DFT results

Q: What does r2SCAN give for As3CoMn3Rh2 [Amm2]?
A: The mean net atomic charge of Mn from Bader analysis is 0.94 e, the mean net atomic charge of Co from Bader analysis is 0.06 e, the mean net atomic charge of Rh from Bader analysis is -0.48 e and the mean net atomic charge of As from Bader analysis is -0.64 e.

Task: estimate the r2SCAN+rVV10 result for C12H14AgN3O3S [Pc].
Answer: mean net atomic charge of Ag from Bader analysis 0.64 e, mean net atomic charge of C from Bader analysis 0.19 e, mean net atomic charge of O from Bader analysis -1.41 e, mean net atomic charge of N from Bader analysis -1.28 e, mean net atomic charge of H from Bader analysis 0.13 e and mean net atomic charge of S from Bader analysis 3.39 e